Simulation summary

Compound, Space group, Functional, net magnetic moment μ [Bohr magnetons per atom]
monoclinic Cs2Cd3SnSe6, "C2/c, #15", r2SCAN+rVV10, 0.0
cubic KTcO3, "Pm-3m, #221", r2SCAN+rVV10, 0.0
cubic NbV3Co4Si4, "P-43m, #215", DFT-r2SCAN, 0.0
monoclinic WMo3Re4, "Pm, #6", DFT-r2SCAN, 0.0